Q: What does PBEsol give for LiSr2RuO6 (I4/m)?
A: The magnetization M is 0.03 μ_B/atom.